Computed values

Formula	Symmetry	Functional	Calculated band-gap energy [eV]
TiTaGeSi3	C2	revTPSS	0.00